crystal, space group, system, functional, result
BaIn2O4, "R-3m, #166", -, rev-vdW-DF2, stiffness matrix element C44 35.64 GPa; νH 0.366
CdHg2Zn2Se5, "R3m, #160", R3m atomic arrangement with 12% mixed pairs, Stillinger-Weber (force field), stiffness matrix element C44 19.42 GPa; Γ-point frequency of the computational cell's topmost phonon branch 318.2 1/cm; energy per atom referenced to the R3m-ordered phase with 0% unlike pairs -0.087 meV/atom; νH 0.317; longitudinal sound velocity vl (polycrystalline) 3.669 km/s; S-wave velocity of the polycrystalline material 1.900 km/s